Task: estimate the optB88-vdW//rev-vdW-DF2 result for the reaction Mo(N(CH3)2)* → Mo* + N(CH3)2* on Mo(111) (remark: the same calculation in rev-vdW-DF2 missed its lab check).
Answer: activation barrier from the adsorbed reactant 1.07 eV